{"formula": "Sr2LaRhO6", "sg": "P21/c", "xc": "DFT-r2SCAN", "E_form [eV per atom]": -2.4}
{"formula": "LaCuSn", "sg": "F-43m", "xc": "DFT-r2SCAN", "La-5d N(EF) per eV per La atom": 0.11, "La-4f N(EF) per eV per La atom": 0.009, "Cu-3d N(EF) per eV per Cu atom": 0.011, "Sn-5s N(EF) per eV per Sn atom": 0.00, "Sn-5p N(EF) per eV per Sn atom": 0.051}
{"formula": "Dy6FeSb2", "sg": "P-62m", "case": "121Sb Mössbauer resonance", "xc": "r2SCAN+rVV10", "Sb Mössbauer isomer shift with respect to InSb [mm/s]": 1.77, "nuclear quadrupole coupling constant of antimony [mm/s]": 0.95, "principal EFG component Vzz at the Sb site [×10²¹ V/m²]": -2.18, "asymmetry parameter η of the Sb EFG tensor": 0.00}
{"formula": "Pd6GaSn", "sg": "P4/mmm", "xc": "DFT-r2SCAN", "real dielectric function ε1(633 nm)": -6.1, "imaginary part of the dielectric function at 633 nm": 37}
{"formula": "Ba4LaSn3O12", "sg": "Im-3m", "case": "119Sn Mössbauer spectrum", "xc": "DFT-r2SCAN", "Sn Mössbauer isomer shift with respect to CaSnO3 or SnO2 [mm/s]": 0.21, "Sn quadrupole splitting [mm/s]": 1.62, "principal EFG component Vzz at the Sn site [×10²¹ V/m²]": -19.5, "asymmetry parameter η of the Sn EFG tensor": 0.00}
{"formula": "C10H8Cl2Fe", "sg": "C2/c", "xc": "r2SCAN + spin-orbit coupling", "VB spin splitting [meV]": 0.00, "spin-splitting parameter α of the valence band [eV Å]": 0.00, "CB spin splitting [meV]": 0.00, "CB spin-splitting coefficient α [eV Å]": 0.00}
{"formula": "CaMo6Te8", "sg": "R-3", "xc": "r2SCAN+rVV10", "magnitude of the Mo quadrupole coupling constant [MHz]": 1.81, "max. NQR freq. (Mo) [MHz]": 0.520}
{"formula": "IrIn3", "sg": "Pnma", "xc": "DFT-r2SCAN", "G [GPa]": 40.0, "Young's modulus (Y) [GPa]": 107, "negative ratio of transverse to axial strain": 0.33, "D_calc [g cm⁻³]": 10.7, "hydrostatic bulk modulus [GPa]": 106, "universal anisotropy index A^U": 0.56}